Simulation summary

Q: What does DFT-PBEsol give for GaInSb (space group P6₃/mmc) (remark: doubtful: the cell and its end members may not have kept one structure)?
A: The alloy formation enthalpy from the P63/mmc parent compounds In₂Sb and Ga₂Sb is 4.842 meV per atom.

Q: What does DFT-PBEsol give for InGa3Sb2 (space group P-3m1) (remark: doubtful: the cell and its end members may not have kept one structure)?
A: The alloy formation enthalpy from the P63/mmc parent compounds In₂Sb and Ga₂Sb is -0.630 meV per atom.